trigonal TiSnS2Se2 (space group P3m1), lattice fixed to that of HfSnS2Se2 | r²SCAN (remark: doubtful) | mean electron mass: 0.38 m_e